First-principles data

* Sb2AlAs3 (P3m1): PBE+D3(BJ) (remark: doubtful: it relaxed to a cell whose proportions differ from the given one's by over 8%) lowest optical phonon at the zone centre (negative if imaginary) -26.37 cm⁻¹
* Zn2NCl (#156), +1% (0001) biaxial strain: PET-MAD-S 1.6+D3(BJ) (machine-learned potential) lowest optical phonon at the zone centre (negative if imaginary) 80.00 cm⁻¹
* BiSbS3, ultrathin sheet: DFT-PBEsol lowest optical phonon at the zone centre (negative if imaginary) 48.40 cm⁻¹
* FeCo2Ni (#156): MACE-MPA-0 (machine-learned potential) lowest optical phonon at the zone centre (negative if imaginary) 85.55 cm⁻¹
* Hg2Zn2SSe3 (#6): SevenNet-l3i5 (machine-learned potential) lowest optical phonon at the zone centre (negative if imaginary) 20.83 cm⁻¹
* Zn2STe (#115), -0.75% (110) biaxial strain: PET-OMAD-S (machine-learned potential) lowest optical phonon at the zone centre (negative if imaginary) 66.94 cm⁻¹
* BaCaCd4Sb4 (#10): PET-OMat-S (machine-learned potential) lowest optical phonon at the zone centre (negative if imaginary) 40.38 cm⁻¹
* cubic perovskite PbTiO3: DFT-PBE lowest optical phonon at the zone centre (negative if imaginary) -186.6 cm⁻¹
* rock-salt ZnO (Fm-3m), -2% biaxial strain in the (111) plane: DFT-PBE lowest optical phonon at the zone centre (negative if imaginary) 229.6 cm⁻¹, mean electronic relative permittivity 5.433 [expt.: unstrained ZnO (wurtzite, P63mc): electronic permittivity 3.75]
* SrTiO3 (#38), -2% (010) biaxial strain: DFT-PBE lowest optical phonon at the zone centre (negative if imaginary) 80.87 cm⁻¹, mean electronic relative permittivity 6.021, long-wavelength refractive index (mean over directions) 2.454 [expt.: unstrained SrTiO3 (Pm-3m): electronic permittivity 6.1 (from refractive index squared); unstrained SrTiO3 (cubic perovskite, Pm-3m): refractive index 2.38 (at 633 nm, 298 K)]
* WSTe (#164), -0.75% (0001) biaxial strain: PBE+D3(BJ) lowest optical phonon at the zone centre (negative if imaginary) 28.21 cm⁻¹
* Sn3Si7 (#119): PET-OMAD-S (machine-learned potential) lowest optical phonon at the zone centre (negative if imaginary) 35.87 cm⁻¹
* Mo2Ti3N5 (#139): MACE-MPA-0 (machine-learned potential) lowest optical phonon at the zone centre (negative if imaginary) -106.0 cm⁻¹
* CsReS4 (#141): MACE-MPA-0+D3(BJ) (machine-learned potential) lowest optical phonon at the zone centre (negative if imaginary) -36.63 cm⁻¹
* CuSnO2, ultrathin sheet, +0.75% in-plane biaxial strain: PET-OMAD-S (machine-learned potential) lowest optical phonon at the zone centre (negative if imaginary) 153.6 cm⁻¹
* SrZrGaSb (#38): SevenNet-0 (machine-learned potential) (remark: doubtful: it relaxed to a cell whose proportions differ from the given one's by over 8%) lowest optical phonon at the zone centre (negative if imaginary) 65.54 cm⁻¹
* LaGeAlTiO6 (#216): MACE-MPA-0 (machine-learned potential) lowest optical phonon at the zone centre (negative if imaginary) -205.6 cm⁻¹
* SnSiO4 (#65), -3% (100) biaxial strain: DFT-PBE lowest optical phonon at the zone centre (negative if imaginary) 152.2 cm⁻¹
* Ga2NTe (R-3m): PET-OMat-S (machine-learned potential) lowest optical phonon at the zone centre (negative if imaginary) -282.6 cm⁻¹
* B2PN, ultrathin sheet, -3% in-plane biaxial strain: AM05 lowest optical phonon at the zone centre (negative if imaginary) -123.7 cm⁻¹
* TiCo6Ge3Si3 (#183): PET-OMat-S (machine-learned potential) lowest optical phonon at the zone centre (negative if imaginary) -89.64 cm⁻¹
* InGaS2 (#187), ε_biax = +4.5% in the (0001) plane, all other strains zero: PBE+D3(BJ) (remark: doubtful) lowest optical phonon at the zone centre (negative if imaginary) 24.92 cm⁻¹
* cubic perovskite SrNbO3 (#221), uniaxial strain ε = -0.5% along [110]: PET-OMAD-S (machine-learned potential) lowest optical phonon at the zone centre (negative if imaginary) 73.84 cm⁻¹
* HfSSe (#156), under 2 GPa pressure: optB88-vdW lowest optical phonon at the zone centre (negative if imaginary) 114.8 cm⁻¹
* CdZnSSe (P3m1), at 6 GPa: PBE+D3(BJ) lowest optical phonon at the zone centre (negative if imaginary) 19.44 cm⁻¹
* rhombohedral BaTiO3: DFT-PBE lowest optical phonon at the zone centre (negative if imaginary) 162.3 cm⁻¹
* Sr3HfZr2O9 (#123): SevenNet-0 (machine-learned potential) lowest optical phonon at the zone centre (negative if imaginary) -68.40 cm⁻¹
* B2 RuAl (Pm-3m), -1.5% uniaxial strain along [001]: DFT (LDA) lowest optical phonon at the zone centre (negative if imaginary) 324.1 cm⁻¹
* Ti2Al3C4 (P63/mmc): PET-MAD-S 1.6 (machine-learned potential) lowest optical phonon at the zone centre (negative if imaginary) 65.36 cm⁻¹
* Hf2ZrS6 (#12), -3% (001) biaxial strain: PBE+D3(BJ) lowest optical phonon at the zone centre (negative if imaginary) 55.47 cm⁻¹
* TaP (I41md): DFT-PBEsol lowest optical phonon at the zone centre (negative if imaginary) 144.4 cm⁻¹
* Hg2Zn2S3Se (#156): DFT-PBE lowest optical phonon at the zone centre (negative if imaginary) 14.92 cm⁻¹